Task: estimate the optB86b-vdW result for a parallel bilayer of GaSe-type AlSe on GaSe in AbbA CaaC stacking (site order bottom to top, uppercase = anion, coherently strained layers) (remark: not checked against measurements).
Answer: potential step (top vacuum minus bottom vacuum) 48.6 mV, interlayer shear mode of rigid layers 14.3 cm-1 and interlayer breathing mode frequency in the rigid-layer approximation 27.4 cm-1

Q: What does r2SCAN ΔSCF on HSE06 geometries give for an N atom (bonded to 3 Si at 1.71 to 1.89 Å; 2.4 Å from the defect's centre; 1.1 Å into the amorphous SiO2 from the interface at the Si face (0001) of 4H-SiC) at interstitial H (charge -1; 2.1 Å into the amorphous SiO2 from the interface at the Si face (0001) of 4H-SiC) in a stack of nitrided SiO2 on the (0001) and (000-1) faces of 4H-SiC (remark: atoms' shifts narrowly missed their lab check; one small model of the interface)?
A: The N 1s CLS vs. the same atom with the defect absent is -1.80 eV.

Q: What does one-shot HSE06 on r2SCAN+rVV10 orbitals and geometries give for a freestanding GeO2 thin film with (100) surfaces and 6 cation layers derived from the orthorhombic α-PbO2-type structure (Pbcn) (indexed in a 4.3 × 5.3 × 4.8 Å basis, double-sided H2O adsorption, 1 per side per 25 Å² cell) (remark: not checked against measurements; sensitive to the arrangement of H; the k-mesh can miss a band edge)?
A: The ionisation energy I (mean of top and bottom faces) is 8.85 eV, the average electron affinity (EA) of the top and bottom surfaces is 4.65 eV and the calculated band-gap energy (counting any surface states) is 4.2 eV.

Q: What does DD-r2SCAN give for a La–W defect pair (La_Zr–W_Hf) in HfZrO4 (HZO) (Pc) (ordered alloy, lowest-energy configuration for each charge state) (remark: the supercell may bias an open shell's anisotropy; not checked against measurements)?
A: The biaxial strain coefficient of the formation energy, (001) plane, tensile strain positive, charge state q = 0 is -178 meV/% and the dE_f/dε (uniaxial stress ∥ [100], tensile ε > 0, q = 0) is -41 meV/%.

Q: What does r²SCAN give for a Ca–vacancy defect pair (Ca_Hf–Vac_O) in monoclinic hafnium oxide (P2_1/c) (O site with Hf coordination number 3 and average bond distance 2.08 Å, supercell moment 0 μB for charge +2, 1 μB for charge +1, metastable atomic arrangement for charge +1) (remark: one charge is never the lowest (negative U); such values missed their lab check)?
A: The Franck–Condon relaxation energy in charge state +1 after a vertical transition from charge state +2 is 3.69 eV.

Q: What does rev-vdW-DF2 give for Rh(MeCp)(chd) adsorbed on Rh(211) precovered with 11.2 H per nm² (1.78 nm² cell, chd: 1,3-cyclohexadiene) (remark: an adsorbate's ring lies on the surface, and has nearly left its metal)?
A: The shortest Rh_ads–Rh_surf distance is 2.72 Å, the closest C(ads)–Rh(surf) contact is 2.04 Å, the r_max(C–C), adsorbate-internal bonds is 1.54 Å and the length of the longest Rh-C bond within the adsorbed species is 2.35 Å.

Task: estimate the PBEsol on HSE06 geometries result for a C–Zr defect pair (C_Si–Zr_Si) in alpha-quartz silica (charge -1, spin 1/2, about C1 symmetry, nucleus: C with 3 O at 1.31 to 1.38 Å, part of the defect and with the most spin) (remark: a lower, rearranged state exists).
Answer: A_iso(¹³C) 372 MHz, ¹³C anisotropic hyperfine parameter b (A∥ = a + 2b) 62.4 MHz and spin density integrated over the atom's Voronoi cell 0.599 electrons

Task: estimate the r2SCAN+rVV10 result for the polar Pca2₁ phase of ZrO2 with 6.25 cat.% Ce (on a (001) polar-phase template at +2% epitaxial strain, in its own energetically favored orientation, one Zr30Ce2O64 quasirandom configuration) (remark: not checked against measurements).
Answer: ΔE vs. polar Pca21 film -11.2 meV per formula unit

Q: What does a mean-field microkinetic model on r2SCAN+rVV10//rev-vdW-DF2 (worse than guessing on published processes) give for thermal ALD of Ru on Ru(0001) from RuH2(PF3)4, then H2O (doses: 10 Pa for 2 s then 100 Pa for 10 s, with 5 s purges) (remark: this model missed its lab check; no growth of Ru, with solid RuO2 favoured; that may be false, as this functional puts deposition too far uphill; not yet steady)?
A: The net Ru GPC at 300 °C is 0.12 atoms/nm².

Q: What does optB86b-vdW on r2SCAN geometries give for interstitial Fe (Fe_i) diffusion in Nb4N3 (I4/mmm) (remark: not checked against measurements)?
A: The 3D migration barrier is 3.09 eV and the solution energy at the highest saddle point, relative to bulk Fe is 5.98 eV.

Q: What does r2SCAN with a full core hole give for an O atom (neighbours Ga at 1.94 Å (which has 4 O), Zn at 1.96 Å (4 O), Zn at 1.97 Å (4 O), Zn at 2.01 Å (3 O); 2.57 Å from the defect) at an O vacancy (charge +2; the missing O was bonded to 4 Zn; nearest metals Zn at 2.4 Å, Zn at 2.8 Å, Zn at 3.0 Å, Zn at 3.1 Å and Ga at 3.6 Å) in amorphous In-Ga-Zn-O (In:Ga:Zn = 1:3:6) (broadening = 1 eV, energy calibrated to expt. ZnO peak) (remark: not checked against measurements; a learned potential made the glass; includes a lasting rearrangement of the glass)?
A: The peak absorption cross section at the oxygen K edge (1st peak out of 4) is 1.09 Mb, the O K-edge absorption cross section at the 2nd of 4 peaks is 0.98 Mb, the σ_peak (O K-edge XAS, peak 3 of 4) is 0.97 Mb and the O K-edge XAS intensity at the top of peak 4 of 4 (as a cross section) is 0.46 Mb.

Q: What does r²SCAN give for an O atom (bonded to 2 Ga and 2 Zn; 2.02 Å from the defect) at an O vacancy (charge +2; the missing O was bonded to 2 Ga and 2 Zn; nearest metals Ga at 1.9 Å, Zn at 2.4 Å, Ga at 2.4 Å, Zn at 2.5 Å and Zn at 3.6 Å) in amorphous In-Ga-Zn-O (In:Ga:Zn = 2:1:3) (remark: not checked against measurements; a learned potential made the glass; includes a lasting rearrangement of the glass; without the cell's charged background, about 0.2 eV higher per unit of positive charge; with the core hole its sign may differ)?
A: The initial-state O 1s binding energy relative to the average for oxygen in the defect-free film is 0.55 eV and the initial-state ΔBE(O 1s) vs. the same atom without the defect is 0.51 eV.

Q: What does B3LYP-D4/C-PCM give for the transition state for hydrolytic cleavage of the Sn-O bond of the Sn(OH)F2-OSn(OH)3 cluster of SnO2 under acid attack by H3O⁺ in water (3 further explicit waters, etchant at 1 mol/L, hydrolysis; at this point: Sn-O breaks)?
A: The Sn–O(leaving group) distance is 3.218 Å and the magnitude of the imaginary frequency ν‡ is 53 cm-1.

Task: estimate the transition-state theory on r2SCAN on r2SCAN+rVV10 geometries result for one N2 molecule in glassy InGaZnO4 (remark: not checked against measurements; a learned potential made the glass; uncertain by an order of magnitude or more; a real film may be far more permeable; in some cells the gas reacts beyond the saddle, or the gas is partly an ion, which semilocal DFT favours, or a lower path may be missing, or what the saddle joins is unconfirmed, or the barrier is only a lower bound for its path, or one of the path's saddles is unconfirmed, so the barrier may be too low).
Answer: log10 of the permeation coefficient in mol/(m·s·Pa) (low-pressure limit, 25 °C, median of 5 cells) -86.7, log10 of the permeation coefficient in mol/(m·s·Pa) (low-pressure limit, 200 °C, median of 5 cells) -60.4 and log10 of the permeation coefficient in mol/(m·s·Pa) (low-pressure limit, 400 °C, median of 5 cells) -47.1

Q: What does HISS give for C on Si's site next to Mg on Si's site in 4H-SiC (P63mc) (on the quasi-cubic site of Si and the quasi-cubic site of Si, net spin 1 μB at charge -1 and 0 μB at charge -2) (remark: such values missed their lab check)?
A: The free-to-bound emission linewidth at 0 K (electron capture in charge state -1) is 0.48 eV and the PL FWHM (0 K, hole capture, initial charge -2) is 0.45 eV.

Q: What does r2SCAN+rVV10 give for C2H4 adsorbed on bare GaN(10-10) (coverage 1.01 per nm², intact)?
A: The sum of the net atomic Bader charges over the adsorbate is -0.07 e and the VL shift upon adsorption is -0.18 eV.